Compound  Space group  System  Method  Remark  Result
Al7ScN8  Cm, no. 8  zinc at the aluminum position, chemically ordered alloy, 2a site, 4 N neighbors, mean bond length 1.91 Å  r2SCAN with HSE06 band edges + a polaron self-interaction correction  such peaks were too low in GaN; this method missed its lab check on levels  luminescence peak if a centre of charge 0 captures an electron radiatively 3.47 eV
intermediate of the gas-phase reaction SiCl(CH3)3 + Si(NH2)(OSiH3)3 → Si(CH3)3(NHSi(OSiH3)3) + HCl  -  singlet, whose only reacting bonds are the old H-N and the new Si-N; second reactant: a molecular model of an amino group on oxide; surface modeled: silicon oxynitride  ωB97X-D3(BJ)  -  S_rel (298 K, 1 bar, separated reactants as zero) -207.1 J/(mol K); internuclear distance R(Cl–Si) of the additional bond between the two reactant fragments 3.33 Å; Cl-Si Mayer bond order (extra bond between the reactants) 0.14; Σq_Hirshfeld (atoms of reactant 1) -0.09 e
nickel monoaluminide  Pm-3m, no. 221  freestanding 1.07-nm-thick (111)-oriented thin film, ordered array of 7.1 hydrogen adatoms per nm² on the upper face of 13 atomic layers ending in aluminum on both sides  r²SCAN  this method missed its lab check on elements' work functions  (Φ_top + Φ_bottom)/2 4.05 eV
surface obtained by adding 5.6 F atoms per nm² to the bare (100) face of TiN  -  recoil ejection of F from the surface, T = 0 K, cell area A = 0.71 nm², outward recoil ⊥ surface, outermost F bound to 1 surface Ti  r2SCAN molecular dynamics  not checked against measurements; the fragment may still share charge with the slab where its flight was stopped; from the kinematics of one elastic head-on hit from behind, so not a sputtering threshold  min. He ion impact energy for threshold recoil 11.0 eV; min. Ne ion impact energy for threshold recoil 6.35 eV; min. Ar ion impact energy for threshold recoil 7.26 eV; min. Kr ion impact energy for threshold recoil 10.5 eV; min. Xe ion impact energy for threshold recoil 14.4 eV; minimum incident electron energy to transfer the threshold recoil energy 52.3 keV
monoclinic (P21/c) HfO2 with Si on 6.25% of the cation sites  -  clamped to the polar phase's (001) plane at -2% biaxial strain, in its own lowest orientation, one quasi-random Hf30Si2O64 cell  r²SCAN  not checked against measurements  mean static dielectric constant at fixed strain 17.2; ε⊥ at constant strain (long axis ∥ film normal, twofold axis in the film plane) 14.9; direction-averaged optical permittivity 4.51; smallest principal value of εr^S (static) 14.5; middle eigenvalue of the static dielectric tensor at fixed strain 18.4; highest principal component of the static clamped-strain permittivity 18.6
Sc-substituted m-phase ZrO2 (P21/c) with a Sc cation fraction of 6.25% and a compensating O-vacancy fraction of 1.56%  -  lattice-matched to the polar phase's (111) plane under 0% biaxial strain, own minimum-energy orientation, cation disorder from a single Zr30Sc2O63 SQS  r2SCAN+rVV10  the monoclinic phase is strongly distorted  mean net Bader charge of Sc 2.12 e; mean net Bader charge of Zr 2.69 e; mean net Bader charge of O -1.35 e
single Ru vacancy at the surface of an hcp Ru(10-12) slab  -  unreconstructed surface, lowest-energy termination  PBEsol  the same calculation in r2SCAN missed its lab check on pure metals' adatoms  migration energy barrier in the [010] direction 1.24 eV; overall activation energy of [010]-direction diffusion (formation and migration combined) 2.11 eV; Em (⊥ [010]) 2.38 eV; diffusion activation energy EA ⊥ [010] (formation plus migration) 3.25 eV
anatase-phase TiO2 in which 4 In and 4 Ta replace Ti atoms in a cell of 8 formula units  -  lowest-energy config. found, stress = 0, SG P2/c, ideal anatase axes, a ≤ b, single domain, const. strain, T = 0 K  PBEsol  the same calculation in r2SCAN+rVV10 missed its lab check  ⟨εs⟩ 12.2; static εr (E ∥ a) 12.7; static κ along the b axis 12.7; static dielectric tensor component εcc 11.4